First-principles data

[optB88-vdW] Ba₃O₂ (I4₁md) (remark: doubtful: it includes the strain energy of another functional's geometry): formation enthalpy = -2.2 eV per atom
[DFT-PBEsol] MnFe₆Al₅, (010)-cut slab, approximately 12 Å thick, {110} in cubic notation, with tin replacing the outermost aluminum: workfunction = 4.2 eV
[r²SCAN+SOC] (100)-oriented ZrNbSb surface (Pnma), d_slab = 3.7 Å: workfunction = 3.6 eV
[DFT-HSE06] TiTa₂Ru₆Al₃ (P-3m1), neutral tantalum vacancy, 36-atom simulation cell: DOS within ~0.4 eV of E_F = 0.449 states/eV per atom